First-principles data

amorphous SiO2 with 4.1 OH/nm², reaction O-H* + HfCl4 → O-HfCl3* + HCl at a full inhibitor layer of pivalic acid (bound by tBuCOOH + OH* → C5H9O2* + H2O; 2.8 per nm²), 1.45 nm² surface unit cell by r²SCAN+rVV10 (remark: not checked against measurements; one patch of a glass that a learned potential made; the slab has a lower form) → transition-state energy (relative to the separated reactants) -0.47 eV, activation barrier (from the adsorbed state) 0.64 eV, shift of the transition-state energy by the inhibitor (inhibited less uninhibited surface, each at its best site) 0.26 eV, reaction energy (from the separated reactants to the adsorbed products) -0.64 eV, reaction energy (from the separated reactants to the separated products) -0.71 eV
bare Ru(0001), reaction Hf(NMe2)4 → C8H23HfN4* + H* (by C-H scission; Hf(NMe2)4 = tetrakis(dimethylamido)hafnium) at a full inhibitor layer of 1-hexyne (bound by BuCCH → C6H9* + ½ H2; 6.3 per nm²), 1.57 nm² cell by r²SCAN+rVV10 (remark: not checked against measurements; a surface atom is drawn up, over an unknown barrier; from a constrained structure, not a true saddle) → transition-state energy (relative to the separated reactants) 5.87 eV, activation barrier (from the adsorbed state) 6.51 eV, shift of the transition-state energy by the inhibitor (inhibited less uninhibited surface, each at its best site) 9.44 eV
amorphous HfO2 with 6.7 OH per nm², reaction O-H* + HfCp2Me2 → O-Hf(C5H5)Me2* + CpH (HfCp2Me2 = bis(cyclopentadienyl)dimethylhafnium) at a full inhibitor layer of butanethiol (bound by BuSH + OH* → C4H9S* + H2O; 3.3 per nm²), 1.19 nm² cell by r²SCAN+rVV10 (remark: not checked against measurements; a surface atom is drawn up, over an unknown barrier; an unconfirmed saddle; one patch of a glass that a learned potential made) → transition-state energy (relative to the separated reactants) 2.14 eV, activation barrier (from the adsorbed state) 2.86 eV, shift of the transition-state energy by the inhibitor (inhibited less uninhibited surface, each at its best site) 2.17 eV
amorphous Al2O3 with 7.2 OH/nm², reaction O-H* + MoO2Cl2 → O-MoO2Cl* + HCl at a full inhibitor layer of hexafluoroacetylacetone (enol) (bound by Hhfac + OH* → C5HO2F6* + H2O; 2.7 per nm²), less one molecule per cell,, 1.11 nm² surface unit cell by r²SCAN+rVV10 (remark: not checked against measurements; one patch of a glass that a learned potential made; the slab has a lower form) → transition-state energy (relative to the separated reactants) -0.17 eV, activation barrier (from the adsorbed state) 0.64 eV, reaction energy (from the separated reactants to the adsorbed products) -0.37 eV, reaction energy (from the separated reactants to the separated products) -0.19 eV
amorphous Si3N4 with 4.3 NH2 and 4.3 NH per nm², reaction N-H* + MoCl5 → N-MoCl4* + HCl at a full inhibitor layer of benzotriazole (bound by benzotriazole + NH2* → C6H4N3* + NH3; 3.4 per nm²), less one molecule per cell,, 1.16 nm² cell by rev-vdW-DF2//r²SCAN+rVV10 (remark: not checked against measurements; from a constrained structure, not a true saddle; its edge-sharing tetrahedra may be unusually reactive; one patch of a glass that a learned potential made; the products lie above the transition state; the slab has a lower form) → transition-state energy (relative to the separated reactants) -0.61 eV, shift of the transition-state energy by the inhibitor (inhibited less uninhibited surface, each at its best site) 0.23 eV
bare W(110), reaction HfCp(NMe2)3 → C11H22HfN3* + H* (by C-H scission; HfCp(NMe2)3 = (cyclopentadienyl)tris(dimethylamido)hafnium) at a full inhibitor layer of methanethiol (bound by MeSH → CH3S* + ½ H2; 8.1 per nm²), less one molecule per cell,, 1.48 nm² cell by r²SCAN+rVV10 (remark: not checked against measurements; an unconfirmed saddle; the reference layer relaxed to a lower form) → transition-state energy (relative to the separated reactants) 1.62 eV, activation barrier (from the adsorbed state) 2.35 eV, shift of the transition-state energy by the inhibitor (inhibited less uninhibited surface, each at its best site) 4.83 eV